Computed values

crystal  case  theory  remark  result
CH3C(O)2CHC(CH)O* → CH3C(O)2CHC(C)O* + H* on Mo(110)  -  optB88-vdW//rev-vdW-DF2  not checked against measurements  ΔE of reaction with adsorbates at infinite separation -0.30 eV
the reaction RhO(CH2CHCHCH2)* → RhO* + CH2CHCHCH2* on Rh(111)  -  r2SCAN+rVV10//rev-vdW-DF2  this method puts whole depositions too far uphill; the slab's lower magnetic state isn't used  ΔE of reaction with adsorbates at infinite separation 0.23 eV
otherwise H-covered 4H-SiC(000-1)  reaction BH2* → BH* + H* (decomposition of an adsorbed fragment; the group's H moves to a surface C atom that is two bonds from its site) at two neighbouring top atoms (C-BH2 and bare C), surface cell area 0.98 nm²  RPBE//r2SCAN+rVV10  not checked against measurements  ΔE_rxn 0.02 eV
pristine TiN(100)  reaction Zr(NMe2)4 → C8H23N4Zr* + H* (by C-H scission, on the surface's metal atoms; Zr(NMe2)4 = tetrakis(dimethylamido)zirconium), 1.16 nm² surface unit cell  RPBE//r2SCAN+rVV10  not checked against measurements  ΔE_rxn (separated reactants → adsorbed products) 0.96 eV
Ru(0001) with 1.0×10¹⁴ F/cm² on its terrace  etch step *RuF + *F → RuF2(g) (the Ru is an adatom, and takes F from the terrace), surface unit cell of 1.01 nm²  RPBE//r2SCAN+rVV10  not checked against measurements; the open-shell product is less sure  ΔE to the separated products 3.31 eV; energy to desorb the gaseous product 2.97 eV
reaction step Ta(CH3O)3(NH2)(ad) → Ta(CH3OH)(CH3O)2(NH)(ad) over ε-TaN(10-11) with nitrogen termination  -  rev-vdW-DF2  this method puts whole depositions too far uphill  ΔE of reaction with adsorbates at infinite separation 0.72 eV
the reaction Al(CH3CH(CH2)CH3)3Cl* + Ta(CH3)3Cl* → Al(CH3CH(CH2)CH3)2Cl* + Ta(CH3CH(CH2)CH3)(CH3)3Cl* on Al-terminated Al3Ta(110)  -  rev-vdW-DF2  this method puts whole depositions too far uphill; a pose with a barely broken bond is lower  ΔE of reaction with adsorbates at infinite separation 0.62 eV
SiIN(CH3)2* dissociation into SiN(CH3)2* and I* on the Si-terminated C49-TiSi2(021) surface (a < c < b)  -  rev-vdW-DF2  not checked against measurements  ΔE of reaction with adsorbates at infinite separation -0.61 eV
reaction cyclo[CH(SiI2)CHCHCHCH]* → cyclo[CH(SiI)CHCHCHCH]* + I* on Si-terminated hexagonal MoSi2(10-11)  -  RPBE//rev-vdW-DF2  not checked against measurements; the surface itself rearranges  ΔE of reaction with adsorbates at infinite separation -1.17 eV
dissociation of adsorbed COH to adsorbed OH and C on the Si termination of IrSi(011) (cell with b < a < c)  -  optB88-vdW//rev-vdW-DF2  not checked against measurements  ΔE of reaction with adsorbates at infinite separation -0.22 eV
the reaction CH3NH2* → CH2NH2* + H* on Sc/Si-terminated ScSi(010) (axes c < a < b)  -  rev-vdW-DF2  not checked against measurements; the program warned about an electronic state  ΔE of reaction with adsorbates at infinite separation 0.08 eV
the reaction N(CH3)2* → CH3NCH2* + H* on Si-terminated ZrSi2(021) (axes c < a < b)  -  r2SCAN+rVV10//rev-vdW-DF2  not checked against measurements  ΔE of reaction with adsorbates at infinite separation 0.22 eV